compound, symmetry, theory, result
orthorhombic Mg₂TiO₅B, #55, r2SCAN, theoretical density 3.56 g/cm³; E_hull (compound itself excluded from the hull) 26 meV atom⁻¹; cohesion energy 6.14 eV per atom
Al2Hf5N3, R-3m, r2SCAN, calculated band gap 0.0 eV
tetragonal BeZnSe₂, #122, "at 0 K, r2SCAN", maximum rij^S 1.23 pm/V; maximum clamped EO figure of merit n³r/εr (εr in the field direction) 2.12 pm/V; clamped Pockels figure of merit n³r maximised over direction 18.23 pm/V
Ca3Ga2Hf2SiO12, I41/acd, HSE06, calculated band gap 5.8 eV